Task: estimate the HSE06 on r2SCAN geometries result for a Zn atom (neighbours O at 2.01, 2.06, 2.11, 2.16 and 2.28 Å; nearest metal Zn at 2.91 Å; 5.28 Å from the defect) at an O vacancy holding one H (charge 0; as H on metal; the missing O was bonded to 1 In, 1 Ga and 2 Zn; nearest metals Ga at 1.9 Å, Zn at 2.0 Å, In at 2.2 Å, Zn at 2.7 Å and Ga at 3.5 Å) in amorphous InGaZnO4 of low density (5.53 g/cm³) (remark: not checked against measurements; a learned potential made the glass; it may ionize in a larger cell; the isotropic part lacks core polarization; this form is never the stable one in HSE06).
Answer: isotropic value of the ⁶⁷Zn hyperfine A tensor 24.6 MHz, smallest-magnitude principal value of the ⁶⁷Zn hyperfine tensor 23.7 MHz, intermediate-magnitude principal component of the zinc-67 hyperfine interaction 24.0 MHz and principal value of A(⁶⁷Zn) with the largest magnitude 26.1 MHz